Calculated properties

Crystal	Case	Theory	Remark	Energetically favoured charge state with EF at the top of the Si0.75Ge0.25 valence band [e]	Most stable defect charge when the Fermi energy is at the bottom of the Si0.75Ge0.25 conduction band [e]
Ge vacancy near the interface of coherently strained Si0.75Ge0.25 on a Si(001) substrate	2.1 Å into the Si0.75Ge0.25 from interface 1, at a site bonded to 4 Si	DFT-r2SCAN	one site in one model; shallow levels aren't counted; a nearby site is lower; a lower state of another sort isn't counted	0.00	-2
SiO2 on Si0.75Ge0.25(001) with the in-plane lattice parameter of the Si0.75Ge0.25 fixed to that of Si	Si dangling bond (backed by two Si and one Ge, a model of the Pb1 centre) near the interface, 1.0 Å into the Si0.75Ge0.25 from interface 1	TASK	one site in one model; shallow levels aren't counted	0.00	-1